formula	space group	system	experiment	method	remark	result
ZnCdAgTe3 (10-13) surface	P-3m1, no. 164	-	-	r2SCAN+rVV10	perhaps lowered by a distortion	surface energy 0.31 J/m²
Ca9ReO9	P4/nmm	-	-	DFT (PBEsol)	-	density 4.47 g/cm³; energy above competing phases 73 meV/atom; states at Fermi level 0.06 per eV per atom
CsRh48Te8	P2/m	-	-	r2SCAN+rVV10	-	density 9.60 g/cm³; energy above competing phases 61 meV/atom; cohesive energy 5.35 eV/atom; states at Fermi level 1.17 per eV per atom
Y2TeO6	P4_2/mnm, no. 136	-	-	HSE06 hybrid DFT	-	magnetic moment 0.00 μB per atom
chalcopyrite CdSiAs2	-	H_i center	-	r2SCAN+rVV10, against HSE06's band edges	-	defect's donor level, below the conduction-band bottom 0.69 eV; defect's acceptor level, above the valence-band top 0.82 eV; defect's deepest level, from the nearer band edge 0.69 eV; formation energy of interstitial H⁺ at the valence-band top 0.99 eV
In4B9N13	P-6m2	-	-	r2SCAN meta-GGA	-	magnetic moment 0.00 μB per atom
Ga5Ru4Ti	P-3m1, no. 164	-	-	r2SCAN meta-GGA	-	shear modulus 48 GPa; Young's modulus 130 GPa
zinc-blende ZnSe	-	-	band gap 2.58 eV (298 K), band gap 2.6 eV (300 K)	HSE06 hybrid DFT	-	calculated least direct gap 2.48 eV; calculated band gap with spin-orbit coupling 2.34 eV
InHgP2	I-42m, no. 121	-	-	r2SCAN+rVV10	-	magnetic moment 0.00 μB per atom
BaYSnP3	Pnma	-	-	r2SCAN+rVV10	-	volume 27.0 Å³ per atom
GeB2O4	R-3, no. 148	-	-	r2SCAN meta-GGA	-	volume 10.7 Å³ per atom
HgRbI3	P4/mmm, no. 123	-	-	DD-RSH-CAM with spin-orbit coupling	-	calculated band gap 1.57 eV
C3S2	Cmce	(111) surface	-	r2SCAN+rVV10	-	surface energy 0.11 J/m²
CuPt2Pd5Sr2Si8	C2, no. 5	-	-	r2SCAN meta-GGA	-	magnetic moment 0.00 μB per atom
Al14Th6Y2RbTe2	R-3m, no. 166	-	-	r2SCAN meta-GGA	-	shear modulus 45 GPa; Young's modulus 111 GPa
Pr2TeSe2	I-42d, no. 122	-	-	r2SCAN+rVV10	4f moments left out	magnetic moment 0.00 μB per atom
ThPbO4	Pca2_1, no. 29	-	-	HSE06+D3	-	volume 13.8 Å³ per atom
ZnY2Se4	P6_3mc, no. 186	-	-	r2SCAN meta-GGA	-	magnetic moment 0.00 μB per atom
KLi6Ti8B24	P6/mmm	-	-	r2SCAN meta-GGA	-	shear modulus 75 GPa; Young's modulus 175 GPa
CaCdInOHS3 (0001) surface	R-3m, no. 166	-	-	r2SCAN meta-GGA	-	semilocal ionisation energy 7.17 eV; semilocal electron affinity 5.38 eV
Nb4Al4Si7C14	P3m1	dilute Cu solute	-	r2SCAN meta-GGA	-	heat of solution of Cu 2.31 eV; heat of solution of Cu at saturation 2.47 eV; change of volume by one atom of Cu -0.7 Å³; excess of the heat at saturation over that from the element 0.16 eV
RbYTi2O6	P4/mmm	-	-	DFT (PBEsol)	-	magnetic moment 0.00 μB per atom
AlCu2Sr2 (231) surface	Immm, no. 71	-	-	r2SCAN meta-GGA	-	surface energy 0.73 J/m²
ZnCu4AgO8 (100) surface	Cm, no. 8	-	-	r2SCAN meta-GGA	-	surface energy 0.70 J/m²